Formula  Space group  Case  Functional  Remark  Surface energy per unit area [J m⁻²]
(101) terbium oxytelluride surface  I4/mmm  3.7 Å slab  HSE06  doubtful: it includes the strain energy of another functional's geometry  0.69
(100) SrMg6La5 surface  Immm  8.3 Å slab  r2SCAN  -  0.77
(10-10) MgHfAs2 surface  R-3m  6.6 Å slab  PET-OMat-S (machine-learned potential)  -  1.03
(100) Pd2Ni surface  I4/mmm  6.8 Å slab  HSEsol  doubtful: it includes the strain energy of another functional's geometry  1.73
(10-10) MoNi3 surface  P6_3/mmc  13.0 Å slab  r2SCAN  -  2.52
(010) AgSnInSe3 surface  Cmcm  13.4 Å slab  HISS  doubtful: it includes the strain energy of another functional's geometry  0.09
(110) PtPd4 surface  I4/m  13.0 Å slab  r2SCAN+D3(BJ)-ATM+SOC  doubtful: it includes the strain energy of another functional's geometry  2.11
(110) Sc2HfCu surface  P4/mmm  4.4 Å slab  r2SCAN+SOC  doubtful: it includes the strain energy of another functional's geometry  1.29
(110) MgPd5Ag4 surface  P4/mmm  4.5 Å slab  r2SCAN+SOC  doubtful: it includes the strain energy of another functional's geometry  1.25
(11-20) ZrTaCSn surface  P-3m1  8.2 Å slab  r2SCAN+D3(BJ)  -  2.33
(101) K2OsO2Cl4 surface  I4/mmm  16.3 Å slab  r2SCAN  -  0.08
UB2C  Pmma  (001) surface, 8.1 Å film  HSE06  doubtful: it includes the strain energy of another functional's geometry  3.28
(100) Y3Pd2 surface  P4/mbm  3.8 Å slab  MEAM (force field)  -  2.01
(11-20) BaYZn2Ge2 surface  P-3m1  6.4 Å slab  PBEsol  -  1.00
(110) K2SCl6 surface  C2/m  11.1 Å slab  HSE06  -  0.06
(010) FeCo5Al6 surface  Cmmm  6.0 Å slab  HSE06  doubtful: it includes the strain energy of another functional's geometry  1.71
(100) BaAgSi surface  Immm  4.5 Å slab  r2SCAN  -  0.71
(11-20) CaSn2Te3 surface  P-3m1  11.1 Å slab  r2SCAN  -  0.44
(11-20) Cd2Hg2STe3 surface  R3m  11.2 Å slab  HSE06  doubtful: it includes the strain energy of another functional's geometry  0.14
(11-20) Au3In3Sb surface  R-3  8.3 Å slab  HSE06  doubtful: it includes the strain energy of another functional's geometry  0.26
(110) VRu3Si2 surface  P4/mmm  6.2 Å slab  r2SCAN  doubtful: it includes the strain energy of another functional's geometry  2.04
ZrNiSi  P63mc  (11-20) surface, 4.0 Å film  HSE06  doubtful: it includes the strain energy of another functional's geometry  2.31
(11-20) BaPd2Au surface  R-3m  4.6 Å slab  SCAN+rVV10  doubtful: it includes the strain energy of another functional's geometry  1.16
La2SbO2  I4/mmm  (101) surface, 7.7 Å film  HSE06  doubtful: it includes the strain energy of another functional's geometry  0.68
(101) Cu2PSe4 surface  I-42m  14.5 Å slab  HISS  doubtful: it includes the strain energy of another functional's geometry  0.20
(0001) Sc2Ni6Si surface  P-3m1  5.3 Å slab  PBEsol  -  1.81
(11-20) CsRbAuCl surface  R3m  9.6 Å slab  r2SCAN  -  0.21
(10-10) CuPd6AuSn4 surface  P-3m1  7.8 Å slab  r2SCAN  -  1.04
(10-10) Hf6GaP2 surface  P-62m  6.2 Å slab  SOGGA  doubtful: it includes the strain energy of another functional's geometry  2.17
(010) In2GaP2As surface  Cm  10.2 Å slab  HSE06  -  0.63
(100) SrSnS2 surface  P2_1/m  8.4 Å slab  HSE06  -  0.36
(10-11) δ-Y4Zr3O12 surface  -  9.6 Å slab  LDA  doubtful: it includes the strain energy of another functional's geometry  1.74